formula  space group  case  functional  tensile surface stress averaged over directions [N/m]
NbIr  Pmma  (001) face, terminated by Nb over 2 Ir  r2SCAN  2.4